crystal, space group, system, theory, remark, result
rhombohedral InGaSbBi, R3m, "(11-20) slab, 6.8-Å-thick slab", DFT (PBEsol), -, density of states within about 0.2 eV of the Fermi energy 0.118 states/eV per atom
orthorhombic CoW2B2, Immm, "(100) slab, 9.5-Å-thick slab", DFT (PBEsol), -, density of states within about 0.2 eV of the Fermi energy 0.468 states/eV per atom
CaSb2, -, "(010) film, about 9 Å thick", DFT (r2SCAN), doubtful, density of states within about 0.2 eV of the Fermi energy 0.463 states/eV per atom
B19 IrW, -, "(001) slab, 14.6-Å-thick slab", DFT (PBE), -, density of states within about 0.2 eV of the Fermi energy 0.804 states/eV per atom
TiTaCN, R3m, "(11-20) surface, 7.7 Å film", BLYP, -, density of states within about 0.2 eV of the Fermi energy 0.444 states/eV per atom
TaNbAsP, Imm2, -, DFT (PBEsol), -, density of states within about 0.2 eV of the Fermi energy 0.163 states/eV per atom; mean Fermi velocity ⟨vF⟩ 3.508 10⁵ m/s
cubic Ir3V, Pm-3m, -, rev-vdW-DF2, -, density of states within about 0.2 eV of the Fermi energy 0.566 states/eV per atom; mean Fermi velocity ⟨vF⟩ 4.652 10⁵ m/s
hexagonal YLa3, P63/mmc, "(0001) slab, 9.0-Å-thick slab", optB86b-vdW, -, density of states within about 0.2 eV of the Fermi energy 2.529 states/eV per atom
bcc iron, -, "(001) slab, 12.9-Å-thick slab", DFT (PBEsol), -, density of states within about 0.2 eV of the Fermi energy 1.124 states/eV per atom; DOS spin polarization near EF -4.03 %; largest on-site spin moment 2.912 μ_B
CrFeRh2, Pmmm, "(110) surface, 4.2 Å film", DFT (PBEsol), doubtful, density of states within about 0.2 eV of the Fermi energy 1.059 states/eV per atom; DOS spin polarization near EF -33.18 %; largest on-site spin moment 2.763 μ_B
monoclinic Mo5W2, C2/m, -, DFT (PBE), -, density of states within about 0.2 eV of the Fermi energy 0.581 states/eV per atom; modulus of rigidity (Hill average) 128.5 GPa; Young's modulus E in the Hill approximation 333.1 GPa
orthorhombic ordered CaSn0.5Ge0.5, Amm2, "(010) slab, 7.1-Å-thick slab", DFT (PBE), -, density of states within about 0.2 eV of the Fermi energy 0.659 states/eV per atom
orthorhombic NbVSe4, Cmmm, -, DFT (PBEsol), -, density of states within about 0.2 eV of the Fermi energy 0.723 states/eV per atom; DOS spin polarization near EF 16.24 %; largest on-site spin moment 0.404 μ_B
tetragonal Si5C, I-4m2, -, DFT (PBEsol), -, density of states within about 0.2 eV of the Fermi energy 0.065 states/eV per atom
tetragonal Co2SrAs2, I4/mmm, -, DFT (r2SCAN), -, density of states within about 0.2 eV of the Fermi energy 0.548 states/eV per atom; DOS spin polarization near EF 21.47 %; largest on-site spin moment 0.632 μ_B
cubic FeCo, Pm-3m, -, DFT (PBEsol), doubtful, density of states within about 0.2 eV of the Fermi energy 3.310 states/eV per atom; mean Fermi velocity ⟨vF⟩ 1.642 10⁵ m/s